Simulation summary

1. methylated amorphous SiO2 (a model of SiOCH), with 2.8 Si-CH3 and 1.4 OH per nm², BCl3 adsorbed, 1.45 nm² cell, gas at 10 Pa: transition-state theory on r2SCAN+rVV10 (remark: not checked against measurements; one patch of a glass that a learned potential made; the slab may have a lower form) log10 of the equilibrium fractional coverage by the intact molecule, ignoring reactions (250 °C) -9.2
2. non-crystalline Si<sub>3</sub>N<sub>4</sub> with 4.3 surface NH<sub>2</sub> and 4.3 surface NH per square nanometer, HfCl4 adsorbed on a full inhibitor layer of benzenethiol (bound by PhSH + NH2* → C6H5S* + NH3; 3.4 per nm²), less one molecule per cell,, 1.16 nm² cell, gas at 10 Pa: transition-state theory on rev-vdW-DF2//r2SCAN+rVV10 (remark: not checked against measurements; one patch of a glass that a learned potential made; the slab has a lower form; with estimated vibrations) log10 of the equilibrium fractional coverage by the intact molecule, ignoring reactions (250 °C) -3.7
3. OH-terminated amorphous Al<sub>2</sub>O<sub>3</sub> (7.2 OH nm⁻²), WCl5 adsorbed, 1.11 nm² cell, gas at 10 Pa: transition-state theory on HSE06-D3(BJ)//r2SCAN+rVV10 (remark: not checked against measurements; includes a surface proton's move; one patch of a glass that a learned potential made; the adsorbed molecule has a nearly broken bond; the slab has a lower form) log10 of the equilibrium fractional coverage by the intact molecule, ignoring reactions (250 °C) 0.0
4. O-terminated TiN(111) with 1 ML O on the sites of the next N layer and H on 1/3 of the O atoms, bis(ethylcyclopentadienyl)ruthenium adsorbed on a full inhibitor layer of trimethoxy(propyl)silane (bound by Si(nPr)(OMe)3 + H* → SiC5H13O2* + CH4O; 1.8 per nm²), 1.62 nm² cell, gas at 10 Pa: transition-state theory on rev-vdW-DF2//r2SCAN+rVV10 (remark: not checked against measurements; with estimated vibrations) log10 of the equilibrium fractional coverage by the intact molecule, ignoring reactions (250 °C) -8.5